DFT results

MgIr<sub>5</sub>PtZnGa<sub>4</sub> (space group Imm2, no. 44) was studied in r2SCAN meta-GGA, where its bulk modulus equals 224 GPa.
Within r2SCAN meta-GGA, TiNbAl<sub>2</sub> (space group I4/mmm, no. 139) is found to have a bulk modulus of 138 GPa.